DFT results

Formula, System, Theory, Remark, "O 1s binding energy shift in the initial-state approximation, relative to the O mean in the pristine film [eV]", Defect-induced initial-state shift in the O 1s binding energy of the same atom [eV]
InGaZnO4 in a low-density amorphous state at 4.75 g/cm³, "O atom (bonded to 2 Ga and 1 Zn; 3.07 Å from the defect) at an O vacancy (charge +2; the missing O was bonded to 2 In and 1 Ga; nearest metals In at 2.1 Å, In at 2.3 Å, Ga at 2.7 Å, Ga at 3.3 Å and Ga at 3.9 Å)", DFT-r2SCAN, "not checked against measurements; a learned potential made the glass; without the cell's charged background, about 0.2 eV higher per unit of positive charge; with the core hole its sign may differ", 0.13, -0.09